[r²SCAN+rVV10] R-3m YOF(0001) on monolayer GaSe (remark: this method missed its lab check): static relative permittivity of the film normal to the interface = 11.3
[r²SCAN+rVV10] tetragonal LaOBr (001)/bcc Nb (110) junction (remark: this method missed its lab check): static relative permittivity of the film normal to the interface = 11.1
[r²SCAN+rVV10] rhombohedral YOF (011̄2)/hexagonal Ti (0001) junction (remark: this method missed its lab check): static relative permittivity of the film normal to the interface = 12.1
[r²SCAN+rVV10] c-BN (110)/fcc Ni (110) junction (remark: this method missed its lab check): static relative permittivity of the film normal to the interface = 7.13
[r²SCAN+rVV10] rhombohedral YOF (0001)/ML HfSe₂ junction (remark: this method missed its lab check): static relative permittivity of the film normal to the interface = 11.3
[r²SCAN+rVV10] tetragonal LaOF (001)/hexagonal MoN (101̄0) junction (remark: this method missed its lab check): static relative permittivity of the film normal to the interface = 10.7
[r²SCAN+rVV10] HfO₂ (011) [Pbca]/tetragonal TiAl (101) junction (remark: this method missed its lab check): static relative permittivity of the film normal to the interface = 20.1
[r²SCAN+rVV10] monoclinic Y₂SiO₅ (111̄)/fcc Pt (111) junction, which rearranged (remark: this method missed its lab check): static relative permittivity of the film normal to the interface = 11.5
[r²SCAN+rVV10] orthorhombic ScAlN₂ (110)/cubic FeCo (110) junction (remark: this method missed its lab check): static relative permittivity of the film normal to the interface = 10.3
[r²SCAN+rVV10] c-BN (110)/cubic Fe (110) junction (remark: this method missed its lab check): static relative permittivity of the film normal to the interface = 7.13
[r²SCAN+rVV10] P41212 SiO2(101) on P4/mmm TiAl(101) (remark: this method missed its lab check): static relative permittivity of the film normal to the interface = 4.07